Task: estimate the r2SCAN+rVV10 result for a Co interstitial defect in molybdenite (molybdenum disulfide) (P63/mmc).
Answer: distance from the Co atom to its nearest neighbour, S (charge +1) 2.12 Å and distance from the Co atom to its nearest neighbour, S (charge 0) 2.10 Å

Task: estimate the DD-RSH-CAM result for a substitutional Co impurity at the Cd site in greenockite (cadmium sulfide).
Answer: distance from the Co atom to its nearest neighbour, S (charge 0) 2.39 Å and displacement of the Co atom from the lattice site (charge 0) 0.02 Å